DFT results

Compound; Case; Theory; Remark; Result
the gas-phase reaction BH2(OEt) → BH3 + MeCHO; -; PBE0-D3(BJ); not checked against measurements; "molar enthalpy of reaction, Δ_rH_m, at 298 K 225.6 kJ/mol; reaction entropy ΔSr (298 K, 1 bar) 147 J/(mol K)"
gas-phase reaction MoCl5 + B(OH)(OSiH3)2 → Mo(OB(OSiH3)2)Cl4 + HCl; "second reactant: a molecular model of boron's hydroxyl; surface modeled: silica"; ωB97M-V//ωB97X-D3(BJ); not checked against measurements; "H(products) − H(reactants) at 298 K -19.8 kJ/mol; Gibbs free energy change for the reaction at 100 °C and 1 bar -5.3 kJ/mol; Gibbs free energy change for the reaction at 200 °C and 1 bar -0.8 kJ/mol; Gibbs free energy change for the reaction at 300 °C and 1 bar 3.7 kJ/mol; Gibbs free energy change for the reaction at 400 °C and 1 bar 8.2 kJ/mol"